{"formula": "S₃Se₂Sn₂TaTe", "sg": "Cm", "xc": "DFT (LDA)", "remark": "doubtful: it includes the strain energy of another functional's geometry", "alloy formation enthalpy from the Cm parent compounds TaSn₂S₃Se₃ and TaSn₂S₃Te₃ [meV/atom]": -4.126}